Formula; Symmetry; Case; Method; Remark; Result
NH3-promoted Si–O hydrolysis in water of Si(CH3)(OH)2-OSi(OH)3 (a cluster model of low-k organosilicate glass); -; 3 extra explicit H2O, [etchant] = 1 M, associative pathway; ωB97M-V/C-PCM//B3LYP-D4; this method missed its lab check; "Gibbs free energy of activation ΔG‡ at 25 °C for the greatest climb from the reactants or any previously reached minimum 79.2 kJ mol⁻¹; log10 k (Eyring, per bond, k in s⁻¹, 25 °C, 1 M etchant) -1.1"
diamond cubic Si; -; Ru_{i} defect, spin state with total moment 1 μB for defect charge +1 and 2 μB for defect charge 0; HSE; -; "mass-weighted lattice relaxation ΔQ between the +1 and 0 charge states 0.70 amu^½ Å; maximum displacement of any atom between the q = +1 and q = 0 geometries 0.03 Å"
reaction Zr(cyclo[C(CH2)CHCHCHCH])(MeCp)* → Zr(MeCp)* + cyclo[C(CH2)CHCHCHCH]* on Al-terminated D023-ZrAl3(110); -; -; harmonic transition-state theory on r2SCAN+rVV10//rev-vdW-DF2; "the same calculation in rev-vdW-DF2 missed its lab check on barriers; only an estimate, as no saddle converged"; "log10 k_fwd (s⁻¹) at 200 °C 3.5; log10 k_fwd (s⁻¹) at 300 °C 5.3; log10 k_fwd (s⁻¹) at 400 °C 6.5; base-10 logarithm of the per-site reverse rate constant in s⁻¹ at 300 °C and unit coverages -0.7"
single CO2 on free-standing 1L h-BN (one molecule) with a 13-atom vacancy of the three hexagons about one B, each of the 9 rim atoms bonded to one H; -; transition-state structure for through-plane transport; r2SCAN+rVV10; within the noise; "5th highest harmonic wavenumber of the guest species (membrane atoms fixed) 81 cm-1; 6th highest harmonic wavenumber of the guest species (membrane atoms fixed) 54 cm-1; 7th highest harmonic wavenumber of the guest species (membrane atoms fixed) 44 cm-1; harmonic wavenumber of the guest with the sheet held still (8th highest mode, negative if imaginary) -48 cm-1; ν_imag along the path (sheet atoms frozen) 72 cm-1"
In-Ga-Zn oxide (amorphous, 2:1:1 metal atomic ratio); -; "In atom (bonded to 5 O; to 6 O without the defect; 2.13 Å from the defect) at an O vacancy with one H 2.6 Å away (charge -1; as H on metal; the missing O was bonded to 2 In and 2 Zn; the metals nearest to the vacant site are Zn at 1.6 Å, In at 1.9 Å, In at 2.1 Å, Zn at 2.5 Å and Zn at 3.5 Å)"; HSE06 on r2SCAN geometries; "such values missed their lab check, which had only other elements; a learned potential made the glass; metals trap two of the electrons, and in HSE06 such forms are almost never as stable as charge +1"; ¹¹⁵In C_Q -137 MHz
4H-SiC(0001) slab whose top-layer Si atoms are each capped with a single H; -; "etch step (*C)SiF3 + HF(g) → *CH + SiF4(g) (HF breaking the last Si-C back bond; once the site has reacted with 2 HF), supercell cross-section 0.98 nm²"; r2SCAN+rVV10; "this method missed its lab check on barriers; a higher saddle may lie on the way; may include the relief of strain in an etched pit; on the hexagonally stacked one of this polytype's two terraces; other bonds change too; the saddle covers only a later part of the step; the saddle covers only part of the step"; activation energy of the reverse reaction starting from the adsorbed products 4.61 eV
reaction TiCpCl3* → TiCpCl2* + Cl* on Al-terminated Al3Ti(110) precovered with 17.1 Al per nm²; -; cell cross-section 1.4 nm^2; harmonic transition-state theory on optB88-vdW//rev-vdW-DF2; "the same calculation in rev-vdW-DF2 missed its lab check on clean surfaces' barriers; the path may rise further; only an estimate, as no saddle converged; may be too fast, as any rise to the separated fragments isn't counted"; "log10 k_fwd (s⁻¹) at 200 °C 10.2; log10 k_fwd (s⁻¹) at 300 °C 10.6; log10 k_fwd (s⁻¹) at 400 °C 10.9; log10 of the reactive uptake coefficient per gas-surface collision at T = 300 °C 0.0"
In-Ga-Zn oxide (amorphous, 1:4:1 metal atomic ratio); -; "Ga atom (bonded to 4 O; 2.39 Å from the defect) at interstitial H (charge -1; as H on metal; nearest metals Zn at 1.6 Å, Ga at 1.8 Å, Ga at 2.4 Å, Ga at 2.8 Å and Ga at 2.9 Å)"; r²SCAN; "such values missed their lab check; a learned potential made the glass; usually not the lowest form at this charge; includes a lasting rearrangement of the glass"; "gallium-71 quadrupolar coupling C_Q -6.6 MHz; quadrupolar asymmetry parameter ηQ 0.74"
interstitial-type O defect near the boundary of non-crystalline Al2O3 on non-crystalline InGaZn4O7; -; 4.3 Å into the amorphous InGaZn4O7 from interface 1, bonded to 1 Ga + 1 In + 2 Zn at charge 0, bonded to 2 Al + 1 In + 1 Zn at charge -2; TASK; "one site in one model; a metastable level in HSE06; the glass itself may hold the carrier; the defect moves or rebonds away from this site; its depth differs with its charge; the same calculation in HSE06 missed its lab check"; (0/-1) charge transition level above the a-InGaZn4O7 VBM 1.29 eV
reaction Pt(acac)2(g) + 6 HCOOH(g) → Pt(s) + 16 CO(g) + 13 H2(g); -; acac: acetylacetonate; rev-vdW-DF2; this method missed its lab check, putting depositions too far uphill; "reaction energy (electronic) 19.97 eV; Gibbs free energy change at 200 °C for gaseous reactants and products each at 1 bar 1.76 eV; Gibbs free energy change at 300 °C for gaseous reactants and products each at 1 bar -1.30 eV; Gibbs free energy change at 400 °C for gaseous reactants and products each at 1 bar -4.38 eV"
β-Si3N4(0001) surface with 6.0 NH2 groups and 6.0 NH groups per nm²; -; etch step (*N)2(*NH)Si(OH) + H2O(g) + NH3(g) → (*N)(*NH)Si(OH)2 + *NH + NH3(g) (H2O breaking the Si-N back bond (to *N), with NH3 as the proton's relay), supercell cross-section 1.50 nm²; r2SCAN+rVV10; -; "pre-reaction highest occupied energy level of the slab with respect to vacuum -4.49 eV; vacuum-referenced lowest unoccupied eigenvalue of the slab prior to the step -0.58 eV; top of the slab's occupied states relative to vacuum at the end of the step, with any evolved gas removed -4.24 eV; lowest unoccupied eigenvalue of the reacted slab, referenced to the vacuum level, with no gas-phase products present -0.56 eV"
hydroxylated m-HfO2(-111) with 2.3 terminal and 2.3 bridging OH groups per nm²; -; band of the antisymmetric Hf-O stretch of O bonded to two Hf (one mode per cell) at the reacting site after the step O-H* + Hf(OMe)4 → O-Hf(OMe)3* + MeOH, supercell cross-section 1.3 nm²; GGA-PBEsol; "not checked against measurements; the product may have lower forms"; infrared band strength per cell for out-of-plane polarisation 98 km/mol
In-Ga-Zn oxide (amorphous, 1:2:1 metal atomic ratio); -; "O atom (bonded to 2 Ga and 1 Zn; 3.03 Å from the defect) at an O vacancy (charge +2; the missing O was bonded to 2 Ga and 1 Zn; nearest metals Ga at 1.9 Å, Zn at 2.3 Å, Ga at 2.6 Å, Zn at 3.2 Å and Zn at 3.2 Å)"; r²SCAN; "not checked against measurements; a learned potential made the glass; without the cell's charged background, about 0.2 eV higher per unit of positive charge; with the core hole its sign may differ"; "O 1s binding energy shift in the initial-state approximation, relative to the O mean in the pristine film 0.77 eV; O 1s BE shift (initial state only, same atom, defective minus pristine) 0.65 eV"
the reaction HCOOH* → COOH* + H* on Mo(321) precovered with 1.2 C6H6 per nm²; -; 1.67 nm² cell; r2SCAN+rVV10//rev-vdW-DF2; "the same calculation in rev-vdW-DF2 missed its lab check on clean surfaces' barriers; any barrier to entering the layer is left out"; transition-state energy referenced to the vapour-phase reactant -1.80 eV
intermediate along the protonolysis pathway Nb(OH)3Cl2(g) + H2O(g) → Nb(OH)4Cl(g) + HCl(g); -; multiplicity = 1, with the newly formed Nb-O bond, the pre-existing H-O bond and no other reacting bond; PBE0-D3(BJ)//ωB97X-D3(BJ); not checked against measurements; H_rel (298 K, separated reactants as zero) -13.0 kJ mol⁻¹
amorphous In-Ga-Zn oxide (In:Ga:Zn = 10:1:1); -; In atom (bonded to 6 O at 2.04 to 2.53 Å), defect-free, quenched sample 5; r2SCAN with semicore states; "such values missed their lab check, which had only other elements; a learned potential made the glass"; ¹¹⁵In C_Q -328 MHz
zinc-blende GaP; F-43m; H_{i}-V_{Ga} complex, charge 0, spin 1, about C3v symmetry, nucleus: Ga with 4 P at 2.36 to 2.38 Å, 2.36 Å from the atom with the most spin, mean of 6 alike; HSE; -; "net spin within the atom's Voronoi cell 0.017 electrons; l = 0 projected spin population in the atom's PAW sphere -0.002 electrons; site-projected net spin of p character (PAW sphere) 0.008 electrons; d contribution to the site's PAW-sphere spin magnetisation 0.009 electrons"
elementary step CH3CH2I* → CH3CHI* + H* on CO-covered Rh(111) with 9.9 preadsorbed CO per nm²; -; cell cross-section 1.01 nm^2; harmonic transition-state theory on optB88-vdW//rev-vdW-DF2; the same calculation in rev-vdW-DF2 missed its lab check on clean surfaces' barriers; "log10 k_fwd (s⁻¹) at 200 °C -1.5; log10 k_fwd (s⁻¹) at 300 °C 0.9; log10 k_fwd (s⁻¹) at 400 °C 2.5; log10 of the reactive uptake coefficient at 300 °C, excluding site blocking by the layer -8.3"
In-Ga-Zn oxide (amorphous, 1:3:2 metal atomic ratio); -; "H atom (neighbours Ga at 1.60 Å (which has 3 O), Zn at 1.96 Å (4 O); nearest O at 2.74 and 2.81 Å) at an O vacancy holding one H (charge -1; as H on metal; the missing O was bonded to 2 Ga and 2 Zn; nearest metals Ga at 1.8 Å, Zn at 2.2 Å, Ga at 2.4 Å, Zn at 3.3 Å and Ga at 3.6 Å)"; r²SCAN; "such values missed their lab check, which had only other elements; a learned potential made the glass; metals trap two of the electrons, and in HSE06 such forms are almost never as stable as charge +1"; "²H QCC (C_Q) 0.082 MHz; quadrupolar asymmetry parameter ηQ 0.07"
SiH3Cl* → SiH3* + Cl* on I-precovered, Si-terminated Mo3Si(110) (5.9 I/nm²); -; cell cross-section 1.35 nm^2; harmonic transition-state theory on r2SCAN+rVV10//rev-vdW-DF2; the same calculation in rev-vdW-DF2 missed its lab check on clean surfaces' barriers; "log10 k_fwd (s⁻¹) at 200 °C -4.9; log10 k_fwd (s⁻¹) at 300 °C -2.2; log10 k_fwd (s⁻¹) at 400 °C -0.4; log10 of the reactive uptake coefficient at 300 °C, excluding site blocking by the layer -15.2"
ordered Hf0.5Zr0.5O2; Pc; Sr_{Hf} defect, spin state with total moment 1 μB for defect charge +1 and 0 μB for defect charge 0; HSE; "the same atoms are lower as another defect; from an extrapolated curve; such values missed their lab check"; "reorganisation energy λ for q = +1, starting at the q = 0 equilibrium geometry 1.16 eV; Huang–Rhys factor in charge state +1, starting from the geometry of charge state 0 30"
the reaction AlH(CH3)* → AlH* + CH3* on Al-terminated Ni2Al3(10-11); -; -; r2SCAN+rVV10//rev-vdW-DF2; the same calculation in rev-vdW-DF2 missed its lab check; forward barrier Ea,fwd, referenced to the adsorbed reactant 0.56 eV
formation of neutral [Ag(C2H8N2)(OH)] plus H2O and H⁺ from the [Ag(C2H8N2)(H2O)2]⁺ cation in water; -; ligand, in any protonation state: ethylenediamine; PBE0-D3(BJ)/SMD//B3LYP-D4 with 12 explicit outer waters; "the same calculation in ωB97M-V/SMD missed its lab check; the method's mean absolute error on like measurements is 2.2 log units"; acid ionization constant (pK_a) at 25 °C 8.1
MgZnO2 (Pmc2₁) containing 6.6×10²⁰ cm⁻³ Mo dopants on Mg sites (Mo occupancy of 3.12% of the Mg sites); -; ordered alloy, periodic array of neutral dopants, at the undoped r2SCAN lattice, site symmetry 1, no spin-orbit coupling; TASK on r2SCAN geometries; "not checked against measurements; another form is close in energy, and other methods may prefer it; dopant states pin the Fermi level, so the carrier count is an estimate"; "average energy above EV of the second-lowest minority-spin Mo d-derived level in the CB 6.78 eV; bottom of the second-lowest minority-channel Mo d state in the conduction band, referenced to the valence band top 6.48 eV; top of the second-lowest minority-spin Mo d level in the conduction band above the valence band edge 7.31 eV; occupation of the second-lowest minority-spin Mo d level in the CB 0.0 %; percentage of the second-lowest minority-spin Mo d level in the conduction band localized on Mo 41 %"